formula; space group; experiment; method; result
monoclinic C₁₀H₁₂Br₄N₂Pb; C2/m, #12; -; HSE06; theoretical E_g 1.2 eV
Sc2AuAl3; Pmm2; -; r2SCAN; "mean Sc Bader volume 11.9 Å3; mean Au Bader volume 30.9 Å3; mean Al Bader volume 18.6 Å3"
monoclinic CaGa₂O₄; -; CaGa2O4 (phase not stated): refractive index = 1.751 (at 589 nm, least principal value); r²SCAN shifted to the HSE06 gap; "refractive index for 589 nm light polarised at an angle of 7° to the a-axis 1.76; real part of the refractive index for E ∥ b at 589 nm 1.79; index of refraction at 589 nm almost perpendicular to the ab-plane 1.80"
orthorhombic BaSrGe; Pnma, #62; -; r2SCAN; "absolute value of the nuclear quadrupole coupling constant of strontium 13.2 MHz; highest Sr NQR frequency 2.19 MHz; electric field gradient V_zz at Ge 0.67 ×10²¹ V/m²; (V_xx − V_yy)/V_zz at the Ge site 0.21; absolute value of the nuclear quadrupole coupling constant of germanium 3.19 MHz; highest Ge NQR frequency 0.530 MHz"